Computed values

compound, case, theory, remark, result
"thermal AB-cycle ALD of NiAl (A = Ni(CH2CHCH2)2, B = Al(C2H5)3) on Al/Ni-terminated NiAl(110)", "doses: 10 Pa for 2 s then 100 Pa for 10 s, with 5 s purges", a mean-field microkinetic model on optB88-vdW//rev-vdW-DF2 (worse than guessing on published processes), "this model missed its lab check; growth from the precursor alone may be false; the model has no sink for the precursor's carbon, so any that stays limits growth; no growth of NiAl, with solid C favoured; that may be false, as this functional puts deposition too far uphill", net Al growth per cycle (200 °C) 0.013 atoms/nm²; net Ni growth per cycle (200 °C) 0.0092 atoms/nm²
"hydroxylated rutile SnO2(110), with 4.7 terminal OH and 4.7 bridging OH per nm², after adsorbing 6.2 HF per nm²", 1.29 nm² surface cell, RPBE//r2SCAN+rVV10, sensitive to the slab's thickness, shift of the vacuum level from the unmodified surface (against the potential deep in the slab) 0.36 eV